Simulation summary

Task: estimate the r2SCAN+rVV10 result for the reaction O-H* + VOCl3 → O-VOCl2* + HCl (first ligand exchange) on α-cristobalite SiO2(101) with 4.9 single silanols per nm² (1.63 nm² cell).
Answer: H-Cl distance at the transition state (a bond that the reaction forms) 1.80 Å, V-O distance at the transition state (a bond that the reaction forms) 1.92 Å, O-H distance at the transition state (a bond that the reaction breaks) 1.04 Å, V-Cl distance at the transition state (a bond that the reaction breaks) 2.85 Å and lower bound on the transition state's imaginary frequency 65 cm-1